Calculated properties

theta-aluminum oxide, point defect H_i, charge +1, Cs symmetry, local vibrational mode: the highest of 2, mainly a stretch of O-H | r2SCAN meta-GGA | 1D anharmonic fundamental frequency along this mode: 3411 cm⁻¹ | ν_anh(0→2): 6635 cm⁻¹ | anharmonic fundamental frequency with H replaced by D: 2516 cm⁻¹ | ν(H)/ν(D) (anharmonic): 1.356 | percentage change in wavenumber from harmonic to anharmonic: -5.0 %